Computed values

Within rev-vdW-DF2, NH2 on Cl-precovered Mo(110) (8.9 Cl/nm²) (1.12 nm² cell) is found to have a nearest surface Mo distance from adsorbate N of 2.11 Å and a d(N–H) in the adsorbate of 1.03 Å.

Within RPBE, NH2 on clean β-Mo2N(001) (coverage 0.69 per nm², intact) (remark: the surface is metastable, as it has a lower form) is found to have a minimum N-Mo distance between adsorbate N and surface Mo of 2.22 Å.

N2 adsorbed on the (110) facet of Mo5Si3 with Si as the terminating layer was studied in rev-vdW-DF2, where its nearest surface Mo distance from adsorbate N equals 2.07 Å and its N–N bond distance in the adsorbate equals 1.12 Å.